First-principles data

formula & space group & system & functional & remark & result \\
\hline
diffusion of the Si self-interstitial along the coincidence interface of tetragonal MoSi2(110) with N-terminated TiN(111) & - & 4:9 coincidence cell, rotation angle 0.1°, TiN strained by 0.9% and 0.6% & RPBE & the same calculation in r2SCAN missed its lab check; an idealized interface & migration barrier (along [-111]) 0.70 eV; migration barrier (in the plane, perpendicular to [-111]) 0.70 eV; migration barrier in the easiest direction minus the bulk's 0.32 eV; migration barrier in the easiest direction minus the bulk's, plus the segregation energy -5.12 eV \\
low-density amorphous InGaZnO$_4$ (5.53 g/cm³) & - & Zn atom (bonded to 5 O; 3.47 Å from the defect) at interstitial H (charge -1; as H on metal; nearest metals Zn at 1.6 Å, Zn at 1.7 Å, In at 2.3 Å, Ga at 3.3 Å and Zn at 3.5 Å) & r2SCAN meta-GGA & such values missed their lab check; a learned potential made the glass; usually not the lowest form at this charge & quadrupole coupling C_Q of ⁶⁷Zn -27.4 MHz; field-gradient asymmetry η 0.37 \\
gaseous Te(tBu) & - & name: (tert-butyl)tellurium & ωB97M-V//ωB97X-D3(BJ) & - & Te 5p share of the extra electron's orbital in the relaxed anion 96 %; root-mean-square radius of the extra electron's orbital in the relaxed anion 1.8 Å \\
gas-phase dissociative electron attachment e⁻ + AlCl2(NHtBu) → AlCl2 + NHtBu⁻ & - & - & r2SCAN-D4//ωB97X-D3(BJ) & not checked against measurements & thermochemical threshold energy at 0 K 3.38 eV \\
the aqueous cleavage of the Nb-N bond of NbO(OH)2-NHNbO(OH)2 (a cluster model of the oxidised surface of a nitride of Nb) by HF with H3O⁺ & - & 3 further explicit waters, etchant at 1 mol/L, its parts already together, a path on which the metal first binds the new group & r2SCAN-D4/SMD//B3LYP-D4 & this method missed its lab check; the change with temperature is unreliable; the metal has fewer neighbors than in many solids, so may react far more easily than its film; the metal may hold too few waters; ωB97M-V's barriers on metals are below measured ones; forms with a further bridge, which can be much lower, were left out & log10 of the Eyring rate per bond in s⁻¹ (80 °C, 1 mol/L of preassociated etchant) 6.9 \\
Si(100)-(2×1):Cl with one Cl per dimer atom & - & etch step (*Si)2(*SiCl)SiCl + HF(g) → (*Si)2SiClF + *SiHCl (HF breaking the Si-Si dimer bond), periodic slab with a lateral area of 1.18 nm² & transition-state theory on HSE06-D3(BJ)//r2SCAN+rVV10 & r2SCAN+rVV10 missed its lab check on barriers & log10 of the rate of crossing the barrier in s⁻¹ (from the gas at 1 Torr, per free site, 25 °C) -23.9; log10 of the rate of crossing the barrier in s⁻¹ (from the gas at 1 Torr, per free site, 250 °C) -12.3; log10 of the rate of crossing the barrier in s⁻¹ (from the gas at 1 Torr, per free site, 600 °C) -6.0; log10 of the rate constant of crossing the barrier in s⁻¹ (from the adsorbed state, 25 °C) -17.2 \\
ReCoB & Pnma & r²SCAN meta-GGA geometry, axes labelled c, a, b from longest to shortest & r2SCAN + Boltzmann transport with a constant relaxation time & this method missed its lab check on Hall coefficients for a constant mean free path; a component's sign depends on the scattering that is assumed; so anisotropic that a polycrystal's value can lie far from the mean & ordinary weak-field Hall coefficient at 295 K (negative if electron-like) (field along a) 0.126 ×10⁻¹⁰ m³/C; ordinary weak-field Hall coefficient at 295 K (negative if electron-like) (field along b) -3.36 ×10⁻¹⁰ m³/C; ordinary weak-field Hall coefficient at 295 K (negative if electron-like) (field along c) 1.85 ×10⁻¹⁰ m³/C; ordinary weak-field Hall coefficient at 295 K (negative if electron-like) (averaged over directions) -0.462 ×10⁻¹⁰ m³/C \\
the reaction RuCp2(g) + 9 O2(g) → Ru(s) + 8 CO2(g) + 2 CO(g) + 5 H2(g) & - & - & ωB97M-V with measured sublimation enthalpies & this method missed its lab check & reaction enthalpy at 298 K -36.51 eV \\
one Au atom on free-standing pristine monolayer 1H-MoS$_2$, at 4% biaxial tension & - & - & RPBE on r2SCAN+rVV10 geometries & not checked against measurements & barrier to pass through the sheet from where it lands 3.87 eV \\
one Nb adatom on pseudomorphic 2 ML Nb/Ta(110) & - & - & DFT (PBEsol) & not checked against measurements; functionals disagree on its spin; the added element's arrangement is assumed & hopping diffusion barrier in the easiest direction 0.260 eV \\
MgGa & I4$_1$/a & geometry optimized at the r²SCAN level & PBEsol + Boltzmann transport with a constant mean free path & the same calculation in r2SCAN missed its lab check & apparent carrier density from the size of the mean Hall coefficient at 295 K 4.10 ×10²² cm⁻³; Hall mobility at 295 K per nm of mean free path 0.987 cm²/(V s) \\
m-HfO$_2$($\bar{1}$11) chlorinated to 9.2 Cl per nm² & - & ligand transfer Cl* + Sn(acac)2 → acac* + SnCl(acac), which hands acac to a top Hf atom (originally bonded to 4 O and 3 Cl), lateral cell area of 1.31 nm² & rev-vdW-DF2//r2SCAN+rVV10 & not checked against measurements; a far lower form of the product probably exists; includes the strain of a crowded layer & reaction energy (from the separated reactants to the separated products) -0.17 eV; reaction energy (from the separated reactants to the adsorbed products, before desorption) -0.82 eV; desorption energy of the gaseous product 0.64 eV \\
an isolated pair of neutral N and Zn atoms & - & lowest electronic state found, spin-unrestricted & scalar-relativistic MP2 & less sure, as one determinant describes the pair poorly; unlike r2SCAN's & net number of unpaired spins (1.5 Å apart) 3; net number of unpaired spins (1.6 Å apart) 3 \\
amorphous SiO$_2$ surface bearing 4.1 OH groups per nm² & - & reaction O-H* + SiH3(NSi2H6) → O-SiH2(NSi2H6)* + H2 (first ligand exchange), 1.45 nm² slab cell & transition-state theory on RPBE//r2SCAN+rVV10 & r2SCAN+rVV10 missed its lab check on barriers; one patch of a glass that a learned potential made & log10 of the rate of crossing the barrier in s⁻¹ (from the gas at 1 Torr, per free site, 100 °C) -21.3; log10 of the rate of crossing the barrier in s⁻¹ (from the gas at 1 Torr, per free site, 200 °C) -16.9; log10 of the rate of crossing the barrier in s⁻¹ (from the gas at 1 Torr, per free site, 300 °C) -14.1; log10 of the rate of crossing the barrier in s⁻¹ (from the gas at 1 Torr, per free site, 400 °C) -12.1 \\
H-covered AlN(0001) & - & reaction SiH4(g) + H* → SiH3* + H2(g) (exchange with a surface group; the molecule's H atom bonds to the surface group's H atom, and the rest of the molecule stays on the surface) at a surface Al atom, H on three top atoms in four, 1.00 nm² cell & rev-vdW-DF2//r2SCAN+rVV10 & not checked against measurements & activation barrier (from the adsorbed state) 1.09 eV; transition-state energy (relative to the separated reactants) 0.25 eV; reverse barrier (from the adsorbed products) 0.98 eV \\
Sr-substituted polar orthorhombic ZrO$_2$ with Sr on 3.12% of cation sites and 1.56% of the O sites vacant to compensate it & - & ε = +2% (biaxial), (111) film, Zr$_{31}$SrO$_{63}$ SQS supercell, uniform P reversal, oxygen moving across the cation planes via a Pbcm structure & r2SCAN meta-GGA & not checked against measurements & switching barrier 149.0 meV per formula unit; energy of the reversed state relative to the start, with the dopants left in place -1.0 meV per formula unit; spontaneous polarization (half the charge switched along c) 70.7 μC/cm² \\
tetragonal (P42/nmc) ZrO2 with N on 3.12% of the anion sites and H on 3.12% of the anion sites & - & stress-free, Zr32O60N2H2 cell & r2SCAN+rVV10 & - & effective coordination number of N 3.8; mean bond length of N 2.153 Å \\
gas-phase protolysis Co(acac)2 + N2H4 → Co(NH2NH)(acac) + Hacac & - & Hacac: acetylacetone (enol), acac: acetylacetonate & collision-limit rate theory on ωB97M-V//ωB97X-D3(BJ) & this method missed its lab check on rates; no saddle was found, and the real rate may be far lower; a ground state's spin is unsure & log10 of an upper bound on the reaction probability per collision (100 °C, high-pressure limit) -17.3; log10 of an upper bound on the reaction probability per collision (200 °C, high-pressure limit) -13.1; log10 of an upper bound on the reaction probability per collision (300 °C, high-pressure limit) -10.4; log10 of an upper bound on the reaction probability per collision (400 °C, high-pressure limit) -8.5 \\
SbF⁻(g) → Sb⁻(g) + F(g) & - & - & ωB97M-V//ωB97X-D3(BJ) & not checked against measurements & dissociation energy at 0 K 4.41 eV \\
gaseous GaCl(StBu) & - & name: (tert-butanethiolato)chlorogallium & ωB97M-V//ωB97X-D3(BJ) & not checked against measurements & adiabatic electron affinity 2.62 eV \\
Y-substituted polar orthorhombic ZrO$_2$ with Y on 6.25% of cation sites and 1.56% of the O sites vacant to compensate it & - & on a (111) polar-phase template at -2% epitaxial strain, in its own energetically favored orientation, one Zr$_{30}$Y$_2$O$_{63}$ quasirandom configuration & HSE06 on r2SCAN+rVV10 geometries & not checked against measurements & highest filled level relative to the polar Pca21 film's (aligned at the anions) 0.00 eV; lowest empty level relative to the polar Pca21 film's (aligned at the anions) -0.01 eV \\
cyclo[CCHCH(O)CHCH]_ads → cyclo[CCCH(O)CHCH]_ads + H_ads at the iridium (211) surface & - & - & harmonic transition-state theory on optB88-vdW//rev-vdW-DF2 & the same calculation in rev-vdW-DF2 missed its lab check on barriers & log10 of the forward rate constant in s⁻¹ (200 °C) 5.6; log10 of the forward rate constant in s⁻¹ (300 °C) 7.0; log10 of the forward rate constant in s⁻¹ (400 °C) 7.9; log10 of the backward rate constant in s⁻¹ (300 °C, per site at unit coverages) 4.3 \\
Ge-Si bond oxidation in SiGe (modeled as a GeH$_2$(SiH$_3$)-SiH$_3$ cluster) by peracetic acid (PAA) in aqueous solution & - & +3 explicit H2O, 1 M etchant, 1-step oxidation & PBE0-D3(BJ)/SMD//B3LYP-D4 & this method missed its lab check; ωB97M-V's barriers for Ge and SiGe are far above those from measured etch rates & Gibbs energy barrier at 25 °C (largest rise from the reactants or any minimum reached first) 98.6 kJ/mol; log10 of the Eyring rate per bond in s⁻¹ (25 °C, 1 mol/L of etchant) -4.5 \\
ferroelectric LiNbO$_3$ & - & Cl at an interstitial site & DD-RSH-CAM & this charge state isn't settled & distance from the Cl atom to its nearest neighbour, Li (charge -1) 2.13 Å \\